Simulation summary

one F adatom on unsupported puckered single-layer GeSe was studied in HSE06 hybrid DFT (remark: such sites, shapes and spins missed their lab check), where its net spin magnetic moment (q = +1) equals 0.0 μB, its nearest-neighbor F–Ge distance in charge state +1 equals 1.73 angstrom, its F atom height h relative to the outer atomic plane of the sheet at charge +1 equals 1.07 angstrom, its Bader charge on F (q = +1) equals -0.73 e, its net spin magnetic moment (q = 0) equals 1 μB and its nearest-neighbor F–Ge distance in charge state 0 equals 1.78 angstrom.